Simulation summary

formula & case & method & remark & Arrhenius E_des for intact molecular desorption at 250 °C [eV] & log10 of the pre-exponential factor for molecular desorption in s⁻¹ at 250 °C & base-10 logarithm of the rate constant for desorption of the intact molecule in s⁻¹ at 150 °C & base-10 logarithm of the rate constant for desorption of the intact molecule in s⁻¹ at 250 °C & base-10 logarithm of the rate constant for desorption of the intact molecule in s⁻¹ at 350 °C & base-10 logarithm of the rate constant for desorption of the intact molecule in s⁻¹ at 450 °C \\
\hline
a-SiO2 with a surface OH coverage of 4.1 per nm² & butylamine adsorbed, A = 1.45 nm² per cell & transition-state theory on r2SCAN+rVV10 & not checked against measurements; one patch of a glass that a learned potential made; the slab has a lower form & 1.25 & 18.3 & 3.4 & 6.2 & 8.2 & 9.5 \\